First-principles data

An O atom (bonded to 2 In and 2 Zn at 1.98 to 2.13 Å) in amorphous InGaZnO4 of low density (4.75 g/cm³) (defect-free, quenched sample 5) was studied in r2SCAN (remark: such values missed their lab check; a learned potential made the glass), where its C_Q (e²qQ/h) of ¹⁷O equals -2.54 MHz and its η (EFG) equals 0.77.